α-cristobalite SiO2(101) with a single-silanol density of 4.9 nm⁻², band of the O-H stretch of hydrogen-bonded OH bonded to Si (2 modes per cell) at the reacting site before the step Hf-O-H* + AlMe3 → Hf-O-AlMe2* + CH4 (earlier: HfCl4 binds at O-H and loses Cl as HCl, then H2O replaces the grafted group's Cl with OH, releasing HCl (three times)), A_cell = 1.6 nm² by rev-vdW-DF2 (remark: such values missed their lab check in r2SCAN+rVV10) => intensity-weighted mean harmonic frequency 3206 1/cm